Simulation summary

## amorphous SiO2 structure of typical density obtained via bond-switching moves, reaction Si-O + HCl → Si-Cl + H-O of one molecule with one Si-O bond, for one representative 1.61 Å Si–O bond, attacked Si coordinated by 4 O, leaving O by 2 Si, Si–O–Si angle 146°
PBE0-D3(BJ) on r²SCAN+rVV10 geometries results
remark: the glass is a bond-switching model
calculated E_g(Γ) before the molecule arrives: 8.31 eV
calculated cell bandgap at the Γ point with the molecule adjacent, prior to reaction: 7.59 eV

## monoclinic HfO2 [P21/c], Si on Hf's site next to W on Hf's site, charge 0, spin 1, about C1 symmetry, nucleus: O with 1 Si at 1.70 Å, 1 W at 2.36 Å and 2 Hf at 2.42 to 2.77 Å, 2.36 Å from the atom with the most spin
r²SCAN on HSE06 geometries results
remark: in a test radical the isotropic part was over 25% off the all-electron value
¹⁷O A_iso: -16.1 MHz
anisotropic ¹⁷O hyperfine coupling constant b (A∥ = a + 2b): -1.63 MHz